Formula & Symmetry & Theory & Intrinsic carrier density at room temperature [cm⁻³] & Intrinsic carrier density at 600 K [cm⁻³] & Intrinsic carrier density at 900 K [cm⁻³] \\
\hline
ThGa2 & I41/amd & HSE06 + SOC & 1.9e+19 & 7.5e+19 & 1.8e+20 \\